Calculations on a P-for-C substitution in Hf2ZnC in P63/mmc, #194 (site fraction 1/8) with HSE06 (remark: doubtful: it includes the strain energy of another functional's geometry) yield a substitution energy of 0.6 eV.
With r2SCAN+D3(BJ)-ATM, we obtain for a P-for-S substitution in In2S2Te in I41md, #109 (site fraction 1/12) (remark: doubtful: it includes the strain energy of another functional's geometry) a substitution energy of 2.4 eV.
Calculations on a Bi-for-Hf substitution (site 2 of 2) in BaHf3N4 in P63/mmc, #194 (site fraction 1/18) with rev-vdW-DF2 (remark: doubtful: it includes the strain energy of another functional's geometry) yield a substitution energy of 6.3 eV.
Calculations on As substituting for S (next to 1 Sb) in Rb2Ba3Cu2Sb2S10 in P-1 (1 in 20) with r2SCAN yield a substitution energy of 2.5 eV.
With vdW-DF-cx, we obtain for a Ge-for-Ga substitution in InGaAl2O6 in R3m, #160 (site fraction 1/4) (remark: doubtful: it includes the strain energy of another functional's geometry) a substitution energy of 2.4 eV.
Calculations on Re substituting for Cu in LaCuO3 in R-3c (1 in 8) with HSE06 (remark: doubtful: a missing or small moment may come from starting with too little spin, or none) yield a substitution energy of -8.5 eV.
With r2SCAN+D3(BJ)-ATM, we obtain for a Nb-for-Ti substitution in 1T-TiS2 (site fraction 1/9) a substitution energy of 1.0 eV.
Calculations on a Rb-for-Ba substitution in BaMgB2O5 in C2, #5 (site fraction 1/6) with r2SCAN yield a substitution energy of 5.3 eV.
Calculations on an Au-for-Zn substitution (site 4 of 5) in MgZn5S3Se3 in Cm, #8 (site fraction 1/15) with PBEsol yield a substitution energy of 2.4 eV.
With PET-MAD-S 1.6 (machine-learned potential), we obtain for a Ga-for-Si substitution (site 1 of 2) in NbTi2Si2C5 in P3m1, #156 (site fraction 1/8) a substitution energy of 1.0 eV.
Calculations on Al substituting for Cd in Ag2CdSnSe4 in Pm (1 in 4) with HSE06 (remark: doubtful: it includes the strain energy of another functional's geometry) yield a substitution energy of -1.3 eV.
With PBEsol, we obtain for an In-for-Zn substitution in Zr2Cu2Zn in P4/mbm, #127 (site fraction 1/6) a substitution energy of -0.6 eV.
Calculations on a Ge-for-B substitution in bandylite (H4CuBO4Cl) (site fraction 1/4) with PBEsol yield a substitution energy of 2.6 eV.
Calculations on a Cu-for-Co substitution in TaCo3 in P63/mmc, #194 (site fraction 1/18) with HSE06 (remark: doubtful: it includes the strain energy of another functional's geometry) yield a substitution energy of -0.1 eV.
Calculations on a Mg-for-Cu substitution in YCuSnS3 in Ama2, #40 (site fraction 1/6) with r2SCAN+rVV10 (remark: doubtful: it includes the strain energy of another functional's geometry) yield a substitution energy of -0.3 eV.
With SCAN+rVV10, we obtain for a Pb-for-Sn substitution (site 3 of 3) in Sn3Ge2Si7 in P3m1, #156 (site fraction 1/9) (remark: doubtful: it includes the strain energy of another functional's geometry) a substitution energy of 0.6 eV.